According to optB88-vdW, YbPdIr (Imma) (remark: doubtful: it includes the strain energy of another functional's geometry) has an E_mix (ref. YbIr2 and YbPd2, both Fd-3m) of 31.83 meV atom⁻¹.